Calculated properties

an α-In2Se3-type monolayer of Al2SeTe2 (Te-Al-Se-Al-Te from the bottom), uniform polarization reversal at fixed lattice by r2SCAN+rVV10 (remark: not checked against measurements) => switching barrier 114.87 meV per 5-atom cell